Relaxed structures from a DFT study of MoO2Cl2 adsorbed on Mo(321) precovered with 16.2 B per nm²

They can include metastable forms and reference structures, such as a clean host or a free molecule. Learned potentials proposed many of the starting structures, and made any amorphous part.

A slab (B18Cl2Mo67O2), relaxed in rev-vdW-DF2 with the first 30 atoms held:
89
Lattice="9.9571 0 0 -1.9914 11.1768 0 0 0 27.5" pbc="T T F"
Mo 0 0 6
Mo 7.966 1.863 6
Mo 5.974 3.726 6
Mo 3.983 5.588 6
Mo 1.991 7.451 6
Mo 0 9.314 6
Mo 2.987 0.532 6.841
Mo 0.996 2.395 6.841
Mo 8.961 4.258 6.841
Mo 6.97 6.121 6.841
Mo 4.978 7.983 6.841
Mo 2.987 9.846 6.841
Mo 5.974 1.065 7.683
Mo 3.983 2.927 7.683
Mo 1.991 4.79 7.683
Mo 0 6.653 7.683
Mo 7.966 8.516 7.683
Mo 5.974 10.379 7.683
Mo 8.961 1.597 8.525
Mo 6.97 3.46 8.525
Mo 4.978 5.322 8.525
Mo 2.987 7.185 8.525
Mo 0.996 9.048 8.525
Mo -0.996 10.911 8.525
Mo 3.983 0.266 9.366
Mo 1.991 2.129 9.366
Mo 0 3.992 9.366
Mo 7.966 5.854 9.366
Mo 5.974 7.717 9.366
Mo 3.983 9.58 9.366
Mo 6.965 0.815 10.197
Mo 4.985 2.668 10.188
Mo 2.992 4.503 10.171
Mo 0.995 6.377 10.191
Mo -0.971 8.251 10.212
Mo 6.993 10.125 10.202
Mo 0.004 1.322 11.049
Mo 4.025 6.933 10.982
Mo 7.953 3.184 11.079
Mo 5.998 5.053 11.065
Mo 2.025 8.768 11.083
Mo 0.017 10.606 11.109
Mo 2.976 1.846 11.859
Mo 8.961 5.531 11.919
Mo 7.067 7.484 11.867
Mo 5.005 9.366 11.873
Mo 2.964 11.169 11.912
Mo 0.985 3.673 11.986
Mo 2.049 6 12.609
Mo 7.938 0.472 12.72
Mo 5.906 2.381 12.748
Mo 3.956 4.278 12.709
Mo 0.082 7.818 12.79
Mo 8.056 9.783 12.793
Mo 5.058 6.832 13.395
Mo 0.769 1.118 13.563
Mo 8.661 2.928 13.579
Mo 6.79 4.934 13.645
Mo 2.98 8.448 13.579
Mo 0.949 10.392 13.759
Mo 3.612 1.811 14.334
B 0.813 3.198 14.339
Mo 5.84 9.18 14.338
Mo 3.706 11.031 14.339
Mo -0.073 5.239 14.436
Mo 7.902 7.267 14.352
B 3.342 6.304 14.576
B 1.656 6.824 14.734
B 7.228 1.557 14.78
B 5.119 3.6 14.829
B 4.632 5.208 14.782
B 7.35 10.865 14.837
B 6.802 3.155 14.864
B 1.207 8.502 14.881
B -0.459 8.868 14.88
B 5.61 1.998 15.128
B -0.919 10.539 15.134
B 7.736 0.023 15.185
Mo 2.553 4.293 15.198
B 0.079 7.296 15.16
B 7.885 9.302 15.242
B 2.149 0.584 15.35
B 8.893 1.32 15.428
B 1.775 2.217 15.415
O 9.296 1.865 16.623
Cl 9.065 4.898 16.86
Mo 0.761 3.087 17.095
Cl 2.37 5.01 17.476
O 1.541 2.317 18.37

A slab (B18Cl2Mo67O2), relaxed in rev-vdW-DF2 with the first 30 atoms held:
89
Lattice="9.9571 0 0 -1.9914 11.1768 0 0 0 27.5" pbc="T T F"
Mo 0 0 6
Mo 7.966 1.863 6
Mo 5.974 3.726 6
Mo 3.983 5.588 6
Mo 1.991 7.451 6
Mo 0 9.314 6
Mo 2.987 0.532 6.841
Mo 0.996 2.395 6.841
Mo 8.961 4.258 6.841
Mo 6.97 6.121 6.841
Mo 4.978 7.983 6.841
Mo 2.987 9.846 6.841
Mo 5.974 1.065 7.683
Mo 3.983 2.927 7.683
Mo 1.991 4.79 7.683
Mo 0 6.653 7.683
Mo 7.966 8.516 7.683
Mo 5.974 10.379 7.683
Mo 8.961 1.597 8.525
Mo 6.97 3.46 8.525
Mo 4.978 5.322 8.525
Mo 2.987 7.185 8.525
Mo 0.996 9.048 8.525
Mo -0.996 10.911 8.525
Mo 3.983 0.266 9.366
Mo 1.991 2.129 9.366
Mo 0 3.992 9.366
Mo 7.966 5.854 9.366
Mo 5.974 7.717 9.366
Mo 3.983 9.58 9.366
Mo 6.965 0.815 10.196
Mo 4.986 2.666 10.187
Mo 2.989 4.502 10.174
Mo 0.995 6.371 10.194
Mo -0.97 8.249 10.211
Mo 6.994 10.126 10.202
Mo 0.005 1.322 11.047
Mo 4.023 6.935 10.982
Mo 7.955 3.186 11.079
Mo 5.999 5.054 11.061
Mo 2.024 8.768 11.083
Mo 0.018 10.605 11.111
Mo 2.975 1.843 11.854
Mo 8.967 5.533 11.916
Mo 7.071 7.486 11.865
Mo 5.002 9.368 11.869
Mo 2.96 11.167 11.912
Mo 0.987 3.676 12.007
Mo 2.053 6.007 12.617
Mo 7.936 0.468 12.713
Mo 5.898 2.382 12.745
Mo 3.967 4.283 12.7
Mo 0.087 7.815 12.796
Mo 8.056 9.782 12.79
Mo 5.062 6.835 13.393
Mo 0.766 1.109 13.561
Mo 8.652 2.928 13.565
Mo 6.796 4.943 13.644
Mo 2.979 8.445 13.582
Mo 0.941 10.405 13.772
Mo 3.596 1.828 14.338
Mo 5.84 9.181 14.334
Mo 3.698 11.031 14.339
B 0.802 3.176 14.356
Mo 7.909 7.268 14.352
Mo -0.045 5.219 14.488
B 3.347 6.318 14.594
B 7.212 1.554 14.76
B 5.111 3.603 14.807
B 4.645 5.224 14.784
B 1.666 6.836 14.755
B 7.348 10.866 14.839
B 6.794 3.158 14.858
B 1.206 8.512 14.884
B -0.459 8.874 14.884
B 5.601 1.999 15.118
B -0.924 10.542 15.149
B 7.73 0.022 15.178
Mo 2.594 4.267 15.167
B 0.08 7.302 15.172
B 7.882 9.302 15.244
B 2.138 0.593 15.378
B 8.89 1.323 15.385
B 1.759 2.213 15.433
O -0.569 4.818 16.457
O 9.244 1.953 16.557
Mo 0.498 3.434 16.839
Cl 2.549 4.686 17.511
Cl 0.518 2.8 19.059

A slab (B18Cl2Mo67O2, net moment 0.3 μB), relaxed in rev-vdW-DF2 with the first 30 atoms held:
89
Lattice="9.9571 0 0 -1.9914 11.1768 0 0 0 27.5" pbc="T T F"
Mo 0 0 6
Mo 7.966 1.863 6
Mo 5.974 3.726 6
Mo 3.983 5.588 6
Mo 1.991 7.451 6
Mo 0 9.314 6
Mo 2.987 0.532 6.841
Mo 0.996 2.395 6.841
Mo 8.961 4.258 6.841
Mo 6.97 6.121 6.841
Mo 4.978 7.983 6.841
Mo 2.987 9.846 6.841
Mo 5.974 1.065 7.683
Mo 3.983 2.927 7.683
Mo 1.991 4.79 7.683
Mo 0 6.653 7.683
Mo 7.966 8.516 7.683
Mo 5.974 10.379 7.683
Mo 8.961 1.597 8.525
Mo 6.97 3.46 8.525
Mo 4.978 5.322 8.525
Mo 2.987 7.185 8.525
Mo 0.996 9.048 8.525
Mo -0.996 10.911 8.525
Mo 3.983 0.266 9.366
Mo 1.991 2.129 9.366
Mo 0 3.992 9.366
Mo 7.966 5.854 9.366
Mo 5.974 7.717 9.366
Mo 3.983 9.58 9.366
Mo 2.994 4.505 10.148
Mo 6.972 0.797 10.193
Mo 4.99 2.659 10.188
Mo 0.995 6.38 10.178
Mo -0.987 8.259 10.224
Mo 6.995 10.125 10.222
Mo 7.952 3.187 11.049
Mo 6.003 5.071 11.047
Mo 4.035 6.931 11.01
Mo -0.002 1.319 11.082
Mo 2.028 8.776 11.08
Mo 0.014 10.605 11.123
Mo 2.941 1.837 11.84
Mo 0.99 3.678 11.909
Mo 8.945 5.565 11.887
Mo 7.063 7.473 11.898
Mo 5.024 9.346 11.896
Mo 2.969 11.161 11.902
Mo 2.047 6.023 12.568
Mo 7.944 0.503 12.736
Mo 5.912 2.373 12.698
Mo 3.976 4.25 12.658
Mo 0.066 7.822 12.775
Mo 8.072 9.784 12.868
Mo 5.068 6.794 13.471
Mo 8.676 2.993 13.556
Mo 6.766 4.831 13.645
Mo 2.984 8.415 13.601
Mo 0.753 1.234 13.677
Mo 0.948 10.38 13.776
Mo 3.638 1.734 14.277
Mo -0.045 5.213 14.307
Mo 5.863 9.219 14.348
Mo 3.754 11.02 14.314
Mo 7.865 7.193 14.639
B 5.071 3.544 14.718
B 3.311 6.292 14.674
B 7.224 1.61 14.766
Mo 2.362 4.195 14.785
B 4.494 5.115 14.781
B 1.657 6.793 14.755
B 1.184 8.466 14.855
B -0.479 8.836 14.86
B 7.389 10.929 14.91
B 5.606 1.968 15.059
B 7.768 0.092 15.222
B 0.069 7.236 15.153
B -0.894 10.546 15.157
B 8.898 1.472 15.332
B 0.381 2.97 15.349
B 7.896 9.336 15.257
B 2.197 0.575 15.4
B 6.713 3.23 15.389
B 1.914 2.201 15.465
O 9.395 2.433 16.37
Mo 8.612 4.504 16.408
O 7.003 3.576 16.707
Cl 7.451 6.556 16.995
Cl 0.239 4.933 18.008
